{"compound": "hexagonal lithium barium arsenide LiBaAs", "space_group": "P-6m2", "system": "K-on-Ba substitution (K_{Ba})", "method": "r2SCAN+rVV10 with HSE06 band edges", "transition level ε(-/0) measured from the VBM [eV]": 0.01, "transition level ε(-/0) measured down from the CBM [eV]": 1.21}